r²SCAN+rVV10 predicts that K<sub>3</sub>CeHo<sub>2</sub>S<sub>6</sub> (space group C2/m) has a magnetic moment at the cerium sites with the 4f moments of holmium omitted of 0.99 μ_B.